First-principles data

Calculations on Na2BaSnO4 in P-6m2 with GGA-PBE yield a volume of 18 Å^3/atom.